Computed values

1. CHC adsorbed on Ru(0001) precovered with 5.9 I per nm², 1.02 nm² cell: optB88-vdW//rev-vdW-DF2 (remark: the same calculation in rev-vdW-DF2 missed its lab check on clean surfaces) formation energy (against CH4(g) and H2(g)) 3.08 eV, change in adsorption energy from the clean surface (positive if weaker) 1.12 eV
2. Rh(111) with adsorbed Al(CH<sub>3</sub>)F: r2SCAN+rVV10//rev-vdW-DF2 (remark: the same calculation in rev-vdW-DF2 missed its lab check; some starts fell apart, so it may be short-lived; the slab's lower magnetic state isn't used) formation energy (against Al(s), CH4(g), HF(g) and H2(g)) -2.82 eV
3. one added water molecule (whole or as two hydroxyls) in amorphous In-Ga-Zn oxide (In:Ga:Zn = 3:1:1), mean over sites beside voids, Fermi level at the conduction band minimum, against water vapour: HSE06 (relaxed in HSE06) (remark: a learned potential made the glass; not checked against measurements, and a related check on crystals missed; without dispersion) formation energy (charge 0, as two hydroxyls) -0.90 eV, formation energy (charge 0, as a whole molecule) -0.42 eV
4. interstitial F in amorphous In-Ga-Zn-O with an In:Ga:Zn atomic ratio of 5:1:3, site occupied as fluoride at defect charge -1, F bound 1.99 Å from Ga and 2.21 Å from In, electron chemical potential at the CBM, ½F<sub>2</sub> reference state: DD-PBE0 (remark: a learned potential made the glass; not checked against measurements; one site in one model) formation energy (charge -1) -3.14 eV
5. adsorbed Si(CH<sub>3</sub>)<sub>2</sub>(CHCH<sub>2</sub>) on Al-terminated θ-CuAl<sub>2</sub>(001): RPBE//rev-vdW-DF2 (remark: the same calculation in rev-vdW-DF2 missed its lab check) formation energy (against CH4(g), SiH4(g) and H2(g)) 2.92 eV
6. low-density amorphous InGaZnO<sub>4</sub> (4.75 g/cm³) containing one interstitial N<sub>2</sub> molecule, at a site next to a void, relaxing in charge state 0 to molecular N<sub>2</sub> with one N not bonded to any metal and the other bonded to Zn at 2.30 Å, Fermi level at the CBM, relative to N<sub>2</sub> gas: HISS (remark: a learned potential made the glass; not checked against measurements; without dispersion; one site in one model) formation energy (charge 0) -0.17 eV
7. Ni(CH2CHCH2)Cp adsorbed on Si-terminated NiSi2(111): RPBE//rev-vdW-DF2 (remark: the same calculation in rev-vdW-DF2 missed its lab check) formation energy (against Ni(CH2CHCH2)Cp(g)) -0.45 eV, formation energy (against Ni(s), CH4(g) and H2(g)) 10.18 eV
8. Ir(CH2CHCH2)2(CH2CHCH) adsorbed on Ir(211): RPBE//rev-vdW-DF2 (remark: the same calculation in rev-vdW-DF2 missed its lab check; some starts fell apart, so it may be short-lived) formation energy (against Ir(s), CH4(g) and H2(g)) 8.91 eV
9. H_i near the Al<sub>2</sub>O<sub>3</sub>/GaN(0001) interface, 1.3 Å into the GaN from interface 1, the Ga face, (0001), of GaN against Al2O3, bonded to 1 N at charge +1, bonded to 1 Ga at charge -1, Fermi level at the VBM of GaN, against H2 molecules: HSE06 (remark: one site in one model; the H stays a proton, with its electrons on the stack's own atoms; not checked against measurements) formation energy (charge 0) 2.16 eV
10. SiCl/C54-TiSi<sub>2</sub>(111) (Si-terminated, Si precoverage 17.6 nm⁻²), A = 1.36 nm²: optB88-vdW//rev-vdW-DF2 (remark: the same calculation in rev-vdW-DF2 missed its lab check on clean surfaces; the surface itself rearranges; the layer rearranges into a lower form than its reference; an adsorbed state may be short-lived; the layer has a lower arrangement that the search missed; the search may have missed a lower arrangement of the layer) formation energy (against SiH4(g), HCl(g) and H2(g)) -1.53 eV, change in adsorption energy from the clean surface (positive if weaker) -0.65 eV
11. HCO adsorbed on Si-terminated tetragonal WSi2(112): rev-vdW-DF2 (remark: this method missed its lab check) formation energy (against CH4(g), H2O(g) and H2(g)) 1.21 eV
12. BH(ads) on Cl-precovered Mo(110) with an Cl areal density of 8.9 × 10^14 cm⁻², A = 1.12 nm²: RPBE//rev-vdW-DF2 (remark: the same calculation in rev-vdW-DF2 missed its lab check on clean surfaces) formation energy (against BH3(g) and H2(g)) -0.42 eV, change in adsorption energy from the clean surface (positive if weaker) 0.94 eV